Simulation summary

| Crystal | Space group | System | Functional | Remark | Result |
|---|---|---|---|---|---|
| In$_{3}$CrS$_{6}$ (indium chromium sulfide) | R3 | - | r2SCAN and PBEsol+U | - | static ε$_{r}$ 19.6 |
| half-Heusler TiPtSn | F-43m | - | r²SCAN | - | rms atomic displacement of titanium per Cartesian direction at 0 K 0.041 Å; rms atomic displacement of platinum per Cartesian direction at 0 K 0.029 Å; rms atomic displacement of tin per Cartesian direction at 0 K 0.033 Å |
| melilite-type Sr$_{2}$MgSi$_{2}$O$_{7}$ | - | - | r²SCAN | - | average frequency weighted by the Sr partial VDOS 133 1/cm; average frequency weighted by the Mg partial VDOS 369 1/cm; average frequency weighted by the Si partial VDOS 592 1/cm; average frequency weighted by the O partial VDOS 479 1/cm |
| Na1 O7 P2 Y1 | P2$_{1}$ | - | r²SCAN | - | Fröhlich coupling constant α for electrons 3.01; electron polaron binding energy E$_{p}$ 191 meV; polaron effective mass m*$_{p}$ (electron) 1.0 m₀; dimensionless Fröhlich hole–phonon coupling constant 10.4; effective LO phonon energy ħω_LO 61 meV |
| beta-SnSe | Cmcm | electrons | r2SCAN + SOC | The undoped crystal's own electrons and holes change the coefficient by 10 μV/K or more up to 10¹⁹ per cm³ at 600 K and up to 10¹⁹ at 900 K, and the second set's often at heavier doping and lower temperature too. Those values, of which some even have their sign reversed, hang on the gap, and on giving electrons and holes the same relaxation time. r2SCAN usually makes a gap too narrow. HSE06 gives these bands a gap of 0.45 eV | peak thermoelectric power factor per relaxation time at 300 K for a thermopower magnitude of 100 μV/K or more 6.0 ×10¹⁰ W/(m K² s); peak thermoelectric power factor per relaxation time at 600 K for a thermopower magnitude of 100 μV/K or more 19 ×10¹⁰ W/(m K² s); peak thermoelectric power factor per relaxation time at 900 K for a thermopower magnitude of 100 μV/K or more 90 ×10¹⁰ W/(m K² s) |
| ErAgPb | P-62m | - | r²SCAN | - | dν/dP of the highest-wavenumber mode 3.8 cm-1/GPa; Grüneisen parameter γ$_{i}$ of the highest-wavenumber mode 2.10; minimum phonon Gruneisen parameter with a low-frequency cutoff of 50 cm-1 1.6; B 76 GPa |
| T-YTaO4 | I41/a | electrons | HSE06 + SOC | - | maximum PF/τ at 300 K 19 ×10¹⁰ W/(m K² s); maximum PF/τ at 600 K 34 ×10¹⁰ W/(m K² s); maximum PF/τ at 900 K 40 ×10¹⁰ W/(m K² s) |
| CaB$_{6}$ (calcium boride) | Pm-3m | - | r²SCAN | - | rms atomic displacement of calcium per Cartesian direction at 298 K 0.113 Å; rms atomic displacement of boron per Cartesian direction at 298 K 0.067 Å |
| LiNbO3-type PbZnO$_{3}$ | R3c | temperature: 600 K | r²SCAN | - | a-axis lattice thermal conductivity 2.8 W/mK; lattice thermal conductivity κ$_{l}$ in the b direction 2.8 W/mK; κ$_{lat}$ (c axis) 2.6 W/mK |
| Sr(OH)$_{2}$·H$_{2}$O | Pmc2$_{1}$ | - | r2SCAN and r2SCAN+rVV10 | signs depend on the cell's orientation | electronic EO coefficient r$_{42}$^el -0.25 pm/V; electronic EO coefficient r$_{51}$^el -0.14 pm/V; electronic EO coefficient r$_{13}$^el -0.14 pm/V; electronic EO coefficient r$_{23}$^el -0.25 pm/V; electronic EO coefficient r$_{33}$^el -0.05 pm/V |
| LiNbO3-type LiTaO$_{3}$ | - | - | r²SCAN | - | highest polar LO phonon frequency 851 1/cm |
| Sr$_{5}$Ge$_{3}$ (strontium germanide) | I4/mcm | holes | HSE06 + SOC | - | maximum PF/τ at 300 K 6.1 ×10¹⁰ W/(m K² s); maximum PF/τ at 600 K 7.3 ×10¹⁰ W/(m K² s); maximum PF/τ at 900 K 7.5 ×10¹⁰ W/(m K² s) |